| Formula | Space group | Case | Theory | Remark | Result |
|---|---|---|---|---|---|
| AgAuPdSn | Pmn2_1, No. 31 | - | DFT-PBEsol | - | volume 17 Å³ per atom |
| SnBiSbTe4 | - | two-dimensional crystal | DFT-PBEsol | - | electron affinity 4.4 eV |
| ordered ZnS0.5Te0.25Se0.25 | P-4m2, No. 115 | superlattice period 2 + 2 | DFT-PBEsol | - | volume 22 Å³ per atom |
| ordered ScTa0.5Nb0.5O4 | P-1, No. 2 | superlattice period 2 + 2 | DFT-PBE | doubtful: it includes the strain energy of another functional's geometry | energy of formation -3.1 eV per atom |
| Co2PtCu | P2/m, No. 10 | - | DFT-PBEsol | - | density of states within about 0.4 eV of the Fermi level 1.209 states/eV per atom; spin polarisation near the Fermi level -65.07 %; largest spin moment on one atom 1.780 μB |
| MoSTe | - | sheet | PET-OMat-S+D3(BJ) (machine-learned potential) | - | energy of formation -0.5 eV per atom |
| ordered TiTa0.5Nb0.5CuRu | Pmm2, No. 25 | superlattice period 2 + 2 | DFT-r2SCAN | - | energy of formation -0.3 eV per atom |
| LaGeSn | I-4m2, No. 119 | - | DFT-PBE | - | computed band gap 0.0 eV |